DFT results

| Formula | Space group | Case | Functional | Remark | Result |
|---|---|---|---|---|---|
| intermetallic TaNb14Mo | P4/mmm, tetragonal | neutral vacant niobium site (site 4 of 5), 32-atom cell | HSE12s | - | density of states within about 0.4 eV of the Fermi level 1.048 states/eV per atom |
| Cr8Co | I4/mmm | - | MEAM (force field) | - | bulk modulus 188 GPa |
| (11-20) cobalt(II) antimonate surface | P-31m, trigonal | 10.4 Å film | DFT-r2SCAN | not the ground state | mean distance to the nearest neighbour 1.973 Å; distance between the film's outermost nuclei 9.815 Å; shortest distance between two atoms 1.901 Å |
| (10-10) intermetallic LaRhSn surface | P-62m, hexagonal | 6.4 Å film | r²SCAN+SOC | - | density of states within about 0.2 eV of the Fermi level 0.612 states/eV per atom |